{"compound": "hexagonal La2O3", "space_group": "P-3m1", "system": "Co on La's site, charge 0, spin 2, about Cs symmetry, nucleus: La with 7 O at 2.37 to 2.83 Å, 3.95 Å from the atom with the most spin, mean of 2 alike", "method": "DD-PBE0 on HSE06 geometries", "remark": "hardly checked against measurements for such a metal; the isotropic part lacks core polarization", "¹³⁹La isotropic hyperfine coupling constant [MHz]": 4.19, "anisotropic ¹³⁹La hyperfine coupling constant b (A∥ = a + 2b) [MHz]": 0.68}